DFT results

Q: What does DFT-PBEsol give for SnGe4C (Cm)?
A: The lowest zone-center optical phonon frequency (negative if imaginary) is 48.67 cm^-1.